DFT results

When BaLaZn2In2 [P-3m1] is calculated with r2SCAN-L, the energy of formation is -0.5 eV per atom.
When Ti3Ru [Immm] is calculated with SCAN+rVV10, the energy of formation is -0.5 eV per atom.
When MoRu2Si [P4/mmm] is calculated with PBEsol, the energy of formation is -0.4 eV per atom.
We ran PBEsol on Cs2Li2SSe [P4mm] and found that its energy of formation is -1.2 eV per atom.
We ran LDA on Si3Ge4 [R-3m] (remark: doubtful: it includes the strain energy of another functional's geometry) and found that its energy of formation is 0.0 eV per atom.
We ran WC on Sn3SiS8 [P-4] (remark: doubtful: it includes the strain energy of another functional's geometry) and found that its energy of formation is -0.4 eV per atom.
We ran HSE06 on In6WO12 [R-3] and found that its energy of formation is -1.7 eV per atom.
When In6GaAlSb8 [R3m] is calculated with LDA (remark: doubtful: it includes the strain energy of another functional's geometry), the energy of formation is -0.1 eV per atom.
We ran r2SCAN+rVV10 on Mn2Fe2HfZrSi4 [C222] and found that its energy of formation is -0.6 eV per atom.
When Sr3ZnGa3Si2 [P-62m] is calculated with TM, the energy of formation is -0.4 eV per atom.
We ran SevenNet-l3i5 (machine-learned potential) on LaCuAuAg [R3m] and found that its energy of formation is -0.4 eV per atom.
When Na2HfBrI5 [I4mm] is calculated with r2SCAN+SOC, the energy of formation is -1.4 eV per atom.